{"compound": "PbSrCl4", "system": "thin (11-20)-oriented layer, ~8 Å thick ({110} of the parent cubic lattice), outermost Pb replaced by Ge", "method": "DFT-PBE", "electron affinity [eV]": 3.1}